cubic ordered Mg0.75Hg0.25S (P-43m), at 3 GPa by GAM => calculated VBM–CBM gap 2.38 eV
rhombohedral Zn3GaAlSe6 (R3m) by BEEF-vdW => calculated VBM–CBM gap 0.00 eV